Calculations on BaAlGe (P-6m2, hexagonal) with rev-vdW-DF2 yield a density of electronic states g(E) within roughly 0.2 eV on either side of the Fermi level of 0.544 states/eV per atom and an average electron speed at the Fermi level of 4.607 10⁵ m/s.
With r2SCAN meta-GGA, we obtain for Ru3Cu4 (R3m, rhombohedral) a density of electronic states g(E) within roughly 0.2 eV on either side of the Fermi level of 0.876 states/eV per atom.
Calculations on BaBiO3 (Pm-3m, cubic) (at 2 GPa) with LAK yield a density of electronic states g(E) within roughly 0.2 eV on either side of the Fermi level of 0.152 states/eV per atom.
Calculations on Ti2ZrRuN4 (P-6m2, hexagonal) (at 9 GPa) with r²SCAN+SOC yield a density of electronic states g(E) within roughly 0.2 eV on either side of the Fermi level of 0.688 states/eV per atom.
Calculations on AgTeS2 (Pmn21) (+2% biaxial strain in the (010) plane, other dimensions held) with DFT-LDA (remark: doubtful: the average over energy may be far from the value at the Fermi level itself, and can even change the other way) yield a density of electronic states g(E) within roughly 0.2 eV on either side of the Fermi level of 0.210 states/eV per atom.
With HSE06 hybrid DFT, we obtain for Co2PtPdSi2 (P-4m2, tetragonal) a density of electronic states g(E) within roughly 0.2 eV on either side of the Fermi level of 0.281 states/eV per atom.
With DFT (PBEsol), we obtain for Hg7Cu (I4/mmm, tetragonal) a density of electronic states g(E) within roughly 0.2 eV on either side of the Fermi level of 0.344 states/eV per atom.
Calculations on Ba2Cu4Sn3Bi (P-4m2) (on the lattice of Ba2Pd4Sn3Bi) with HISS yield a density of electronic states g(E) within roughly 0.2 eV on either side of the Fermi level of 0.413 states/eV per atom.